Calculated properties

According to LDA, As1 Te3 Tl3 (R3m) has an average volume per atom of 30.6 Å³/atom.
According to PBEsol, PbSrTi2O6 (P4/mmm) (remark: doubtful) has a conduction-band effective mass of 0.61 m_0.
According to r2SCAN, Fe5 Pd2 Pt1 (Cmmm) has a net magnetization of 2.02 μB per atom.
According to HSE06+D3, As4S2TeSeCl4 (Cm) has a theoretical band gap Eg of 1.66 eV.